Within r2SCAN ΔSCF on r2SCAN+rVV10 geometries, a surface Mo atom (bonded to O and 10 Mo, and to O of the adsorbate; 1.1 Å below the adsorbate-free surface's top heavy atom; one of 3 alike) beside reacted Ti(OiPr)4 (split into C9H21O3Ti (on Mo and O) and C3H7O (on Mo)) on Mo(110) with half a monolayer of O adsorbed at three-fold hollows in a (2×1) pattern (surface coverage 0.55 nm⁻²) (remark: its lab check passed, but had no case like this; other products may be lower) is found to have a core-level Mo 3d5/2 binding energy (from the Fermi level, calibrated to one measured line) of 228.20 eV, a core-level Mo 3d5/2 binding-energy shift (relative to the substrate's own line) of 0.31 eV, an initial-state part of the Mo 3d5/2 shift (relative to the substrate's own line) of 0.43 eV and a final-state (screening) part of the Mo 3d5/2 shift (relative to the substrate's own line) of -0.12 eV.